Simulation summary

Zn3PdRh2 (space group #123), biaxially strained by +1% in the (100) plane, cell otherwise fixed by DFT-PBEsol => wavenumber of the lowest-lying optical phonon at the Brillouin zone centre (negative if imaginary) 103.1 1/cm